Computed values

Compound, Symmetry, Method, E_f [eV/atom]
Na2GeP2Se6, C2/m, r2SCAN+rVV10, -0.4